interstitial O near the interfaces of the Si(001)/SiO₂/HfO₂ stack, interface 1 (upper (001) face of Si, against SiO₂), 0.6 Å deep in Si, 2 bonded Si neighbours when charged 0, 2 when charged -2
functional: HSE06 hybrid DFT
remark: one site in one model; one charge is only metastable; its rebonding leaves an atom further out short of a bond; the defect moves or rebonds away from this site; not converged with the cell's size; its depth differs with its charge; this method missed its lab check
energy of the 0/-1 charge transition level above the valence-band maximum of silicon: 3.57 eV
(0/-1) charge transition level below the CBM of Si: -2.44 eV
(0/-1) charge transition level above the VBM of amorphous SiO₂: 7.42 eV
depth of the (0/-1) defect level below the conduction band edge of amorphous SiO₂: 0.05 eV
(0/-1) charge transition level above the VBM of amorphous HfO₂: 6.76 eV
depth of the (0/-1) defect level below the conduction band edge of amorphous HfO₂: -1.21 eV